PBEsol predicts that the band of the symmetric C-H stretch of CH2 bonded to C and N (one mode per cell) at the reacting site after the step O-H* + (O)2Hf(NEtMe)2* → (O)3Hf(NEtMe)* + HNEtMe (earlier: Hf(NEtMe)4 binds at O-H and loses NEtMe as HNEtMe, then the grafted group loses NEtMe as HNEtMe to another O-H) on amorphous SiO2 surface carrying 4.1 × 10¹⁴ OH/cm² (1.5 nm² cell) (remark: not checked against measurements; one small patch, and a learned potential made the glass; the product may have lower forms; rough, from few k-points) has an infrared intensity per cell, sum of the two in-plane polarizations of 34 km/mol.